cubic rubidium titanium molybdenum fluoride (Rb2TiMoF6) (Fm-3m)
functional: PBE
ρ_calc: 4.48 g/cm³
signed distance to the hull of all other phases (positive above): 625 meV atom⁻¹
cohesive energy (E_coh): 4.32 eV/atom
density of states at the Fermi level: 0.62 per eV per atom

tetragonal sodium magnesium nitride (NaMgN) (P4/nmm)
functional: r2SCAN
E_f: -0.45 eV/atom

UNiSn (F-43m)
functional: r2SCAN
magnetization M: 0.00 μB per atom

rhombohedral Ce-Pt-Pb compound CePt5Pb (R-3)
functional: r2SCAN
volume: 19.0 Å3/atom

trigonal NaBaVO4 (sodium barium orthovanadate) (P-3m1)
functional: r2SCAN+U
magnetization M: 0.00 μB per atom

monoclinic Na2La3O10B3 (Cm)
functional: r2SCAN
magnetization M: 0.00 μB per atom

tetragonal tantalum molybdenum boride (Ta2MoB2) (P4/mbm)
functional: r2SCAN
volume: 12.1 Å3/atom

orthorhombic lithium chromium fluoride (Li4Cr3F12) (Pnnn)
functional: r2SCAN+U
ρ_calc: 3.32 g/cm³
signed distance to the hull of all other phases (positive above): 31 meV atom⁻¹

monoclinic iron(III) niobate (P2/c)
functional: r2SCAN
E_f: -2.39 eV/atom

orthorhombic barium magnesium phosphide (Ba2MgP2) (Ibam)
functional: PBE
E_f: -1.02 eV/atom

rhombohedral cobalt gold sulfide (CoAuS2) (R-3m)
functional: PBE
E_f: -0.36 eV/atom

monoclinic barium ruthenium oxide (BaRu2O7) (C2), bands: r2scan, kelvin: 600
functional: r2SCAN+DMFT on the frontier bands at 600 K, paramagnetic
calculated electronic gap of the paramagnetic phase from dynamical mean-field theory applied to the frontier bands: 2.4 eV
long-lived local moment along one axis from paramagnetic DMFT on the frontier bands: 2 μ_B
instantaneous m_loc along one axis (DMFT, frontier bands): 1.97 μ_B

NaGdTiO4 (Ama2)
functional: r2SCAN+U
remark: the magnetic order is undecided
max. atomic moment: 6.84 μ_B
magnetic polarization J: 0.77 T
energy gain of the FM state over the most stable alternative spin configuration: 0.0 meV per magnetic atom

Mg3Cr3V2S8 (C2)
functional: r2SCAN
calculated E_gap: 0.25 eV

orthorhombic magnesium nickel hydride (MgNi2H3) (Cmce)
functional: r2SCAN
bulk modulus: 128 GPa

trigonal NaAlC2O6 (P-31c)
functional: r2SCAN
modulus of rigidity (G): 48 GPa
Young's modulus E: 119 GPa

orthorhombic OsAsP (Pmn21)
functional: HSE06
calculated direct gap Eg^dir: 1.69 eV

GaMo2C MAX phase (P63/mmc), compare: mixture
functional: PBEsol against the same mixture
PBEsol energy relative to the mixture of competing phases: 17 meV atom⁻¹

HfFeP (Pnma), no spin
functional: r2SCAN
E_f: -0.92 eV/atom

MgV6Sn6 (P6/mmm)
functional: r2SCAN
magnetization M: 0.00 μB per atom

TiCoB (Pmma), no spin
functional: r2SCAN
ρ_calc: 6.43 g/cm³
cohesive energy (E_coh): 5.88 eV/atom
density of states at the Fermi level: 0.408 per eV per atom

orthorhombic La-Sn compound La2Sn5 (Cmmm)
functional: r2SCAN
ρ_calc: 7.25 g/cm³
cohesive energy (E_coh): 4.09 eV/atom
density of states at the Fermi level: 0.37 per eV per atom

tetragonal Pt-Mn-Ga compound Pt2MnGa (I4/mmm)
functional: r2SCAN
bulk modulus: 191 GPa

triclinic silver lead fluoride (AgPbF6) (P-1)
functional: r2SCAN
calculated direct gap Eg^dir: 1.07 eV